Calculated properties

We ran r2SCAN molecular dynamics on the recoil ejection of H from the surface of Si(111)–H (one H per top Si atom) modified by 1.7 nm⁻² of added H (3.591 eV primary knock-on atom H in the topmost position, 1 H–Si bond to the slab, directed along the normal toward vacuum, 1.15 nm² cell, 0 K, one simulation) and found that its E_kin,⊥ of the H atom at 2.18 fs is 2.47 eV, its E_kin,⊥ of the H atom at 5.09 fs is 1.08 eV, its E_kin,⊥ of the H atom at 9.58 fs is 0.47 eV and its E_kin,⊥ of the H atom at 14.97 fs is 0.26 eV.